Calculated properties

crystal	case	method	remark	result
amorphous SiO$_2$ with a surface OH density of 4.1 nm⁻²	band of the rock of CH3 bonded to N (mixed with the antisymmetric Si-O stretch of O bonded to two Si; the 3rd highest in wavenumber of 6 such; 6 modes per cell) at the reacting site after the step O-H* + SiMe2(NMe2)2 → O-SiMe(NMe2)2* + CH4, supercell cross-section 1.5 nm²	r2SCAN+rVV10	not checked against measurements; one small patch, and a learned potential made the glass; the product may have lower forms	IR intensity per cell from the dynamic dipole normal to the surface 130 km/mol
β-Si3N4(0001) with 6.0 NH2 and 6.0 NH per nm²	band of the antisymmetric N-C stretch of CH3 bonded to N (mixed with the rock of CH3 bonded to N; one mode per cell) at the reacting site after the step N-H* + HfCp(NMe2)3 → N-Hf(C5H5)(NMe2)2* + HNMe2, 1.5 nm² cell	r2SCAN+rVV10	not checked against measurements; the product may have lower forms	IR intensity per cell from the dynamic dipole normal to the surface 23 km/mol
hydroxylated α-Al$_2$O$_3$(0001) with a bridging OH density of 15.3 nm⁻²	band of the O-C stretch of CH3 bonded to O (mixed with the bend of OH bonded to two Al and Hf; one mode per cell) at the reacting site after the step O-H* + Hf(MeCp)2Me(OMe) → O-Hf(MeCp)2(OMe)* + CH4, supercell cross-section 1.4 nm²	DFT (PBEsol)	not checked against measurements; the product may have lower forms	IR intensity per cell from the dynamic dipole normal to the surface 19 km/mol
clean Si(001)-2×1	band of the bend of SiH bonded to three Si (2 modes per cell) at the reacting site after the step SiH4(g) → SiH3* + H* (at the two atoms of one dimer (bare Si and bare Si)), 2.4 nm² cell	DFT (PBEsol)	not checked against measurements; the product may have lower forms	IR intensity per cell from the dynamic dipole normal to the surface 0.1 km/mol
hydroxylated (-111) surface of monoclinic HfO$_2$ with 2.3 terminal OH/nm² and 2.3 bridging OH/nm²	band of the torsion of OH bonded to Hf (mixed with the bend of OH bonded to Hf; the higher in wavenumber of 2 such; one mode per cell) at the reacting site after the step O-H* + HfI4 → O-HfI3* + HI, supercell cross-section 1.3 nm²	DFT (PBEsol)	not checked against measurements; the product may have lower forms	IR intensity per cell from the dynamic dipole normal to the surface 22 km/mol
Ge(110) surface with all other sites capped by H	band of the rock of SiH2 bonded to C and Ge (mixed with the rock of CH3 bonded to Si; one mode per cell) at the reacting site after the step SiH3CH3(g) → SiH2CH3* + H* (at two bonded surface atoms (bare Ge and bare Ge)), supercell cross-section 1.4 nm²	r2SCAN+rVV10	not checked against measurements; this method's intensities are noisy on Si and Ge, and weak ones by twofold or more; the product may have lower forms	IR intensity per cell from the dynamic dipole normal to the surface 0.1 km/mol
GaN(0001), with H on three in four of the top Ga atoms	band of the bend of GaH bonded to three N (9 modes per cell), supercell cross-section 1.0 nm²	rev-vdW-DF2	not checked against measurements; the slab has an unscreened polarization field	IR intensity per cell from the dynamic dipole normal to the surface 0.0 km/mol
Si0.5Ge0.5(100)-(2×1), with one H on each dimer atom	band of the bend of SiH bonded to two Ge and Si (2 modes per cell) at the reacting site after the step Si-H* + Hf(NMe2)4 → Si-Hf(NMe2)3* + HNMe2, 1.2 nm² cell	DFT (PBEsol)	not checked against measurements; one random arrangement of the alloy; the product may have lower forms; rough, from few k-points	infrared intensity per cell, sum of the two in-plane polarizations 560 km/mol